When a (100)-oriented surface of Pd2PtSn2 [Cmc21] (film thickness 8.6 Å) is calculated with PET-OMat-S (machine-learned potential), the E_surf is 1.02 J/m².
We ran DFT (PBEsol) on a (110)-oriented surface of Hf2VPt [P4/mmm] (film thickness 4.6 Å) and found that its E_surf is 1.92 J/m².
When the (10-10) surface of Ag2V3S6Se [P-62m] (4.7 Å film) is calculated with HSE06 hybrid DFT (remark: doubtful: it includes the strain energy of another functional's geometry), the E_surf is 0.95 J/m².
When the (10-11) surface of Nb7Fe6 [R-3m] (8.4 Å film) is calculated with r2SCAN+rVV10 (remark: doubtful: it includes the strain energy of another functional's geometry), the E_surf is 2.96 J/m².
We ran r2SCAN meta-GGA on a (111)-oriented surface of CaTl3 [Pm-3m] (film thickness 5.5 Å) and found that its E_surf is 0.43 J/m².
We ran r2SCAN+rVV10+SOC on a (001)-oriented surface of ZrBi [P213] (film thickness 5.8 Å) (remark: doubtful: it includes the strain energy of another functional's geometry) and found that its E_surf is 0.56 J/m².
When a (10-10)-oriented surface of α-uranium trioxide [P-3m1] (film thickness 19.5 Å) is calculated with rVV10+U, the E_surf is 0.87 J/m².
When a (11-20)-oriented surface of CsRbY2Se4 [P-6m2] (film thickness 8.4 Å) is calculated with mBEEF (remark: doubtful: it includes the strain energy of another functional's geometry), the E_surf is 0.45 J/m².
When the (100) surface of GaAlAsSb [Pmm2] (6.3 Å film) is calculated with DFT (PBEsol), the E_surf is 0.71 J/m².
We ran PBEsol+D3 on a (11-20)-oriented surface of MgCu2Se2 [R-3m] (film thickness 3.9 Å) and found that its E_surf is 0.81 J/m².
When a (110)-oriented surface of Nb3MoRu [Cmcm] (film thickness 8.7 Å) is calculated with vdW-DF-cx (remark: doubtful: it includes the strain energy of another functional's geometry), the E_surf is 3.20 J/m².
When a (100)-oriented surface of Pd7Cu5 [C2/m] (film thickness 7.2 Å) is calculated with vdW-DF-cx (remark: doubtful: it includes the strain energy of another functional's geometry), the E_surf is 2.07 J/m².